Calculated properties

[r2SCAN] Sr3PdGa3 (space group P-1, No. 2), Vac_Ga^{0} (next to 1 Ga and 1 Pd), relative to the pure elements, supercell of 28 atoms: E_form = 1.1 eV
[MACE-MPA-0 (machine-learned potential)] cobalt phosphosulfide (space group Pmn2_1, No. 31), Vac_P^{0}, relative to the pure elements, supercell of 24 atoms: E_form = 2.5 eV